DFT results

- Na2IrO4 (space group Pbam, orthorhombic): r²SCAN+rVV10 density 6.05 g/cm3, formation energy ΔEcp relative to the most competing phases -6 meV/atom, energy of cohesion 4.34 eV/atom, total DOS at the Fermi energy 0.56 per eV per atom
- double perovskite NiMn2ReO6: r²SCAN+U density 7.13 g/cm3, formation energy ΔEcp relative to the most competing phases 46 meV/atom
- Rb5In4I9 (space group P4, tetragonal): r²SCAN density 3.49 g/cm3, formation energy ΔEcp relative to the most competing phases 49 meV/atom, energy of cohesion 2.52 eV/atom
- VW2CrB6 (space group Amm2), no spin: r²SCAN density 10.15 g/cm3, energy of cohesion 6.55 eV/atom, total DOS at the Fermi energy 0.494 per eV per atom
- CsCo2Te2 (space group Cmmm, orthorhombic): r²SCAN density 6.02 g/cm3, formation energy ΔEcp relative to the most competing phases 93 meV/atom, energy of cohesion 3.33 eV/atom
- PBr2Cl (space group Pnma, orthorhombic): r²SCAN+D4 density 2.98 g/cm3, formation energy ΔEcp relative to the most competing phases 3 meV/atom
- Li6Mn2O5 (space group C2, monoclinic): r²SCAN density 3.10 g/cm3, energy of cohesion 4.26 eV/atom
- Cs2LiIr(CN)6 (space group Fm-3m, cubic): r²SCAN+rVV10 density 3.43 g/cm3, formation energy ΔEcp relative to the most competing phases 15 meV/atom, energy of cohesion 5.69 eV/atom
- KCu2Se2 (space group I4/mmm, tetragonal): r²SCAN density 5.02 g/cm3, formation energy ΔEcp relative to the most competing phases -37 meV/atom, energy of cohesion 3.39 eV/atom, total DOS at the Fermi energy 0.52 per eV per atom
- LiNi4O5 (space group C2/m, monoclinic): r²SCAN+U density 6.02 g/cm3, formation energy ΔEcp relative to the most competing phases 24 meV/atom, total DOS at the Fermi energy 0.34 per eV per atom
- Zn2Mn3OsO8 (space group R-3m, rhombohedral): r²SCAN density 6.55 g/cm3, energy of cohesion 4.79 eV/atom, total DOS at the Fermi energy 0.236 per eV per atom
- NH4GeBr3 (space group R3m, rhombohedral): r²SCAN+D4 density 3.08 g/cm3, formation energy ΔEcp relative to the most competing phases 12 meV/atom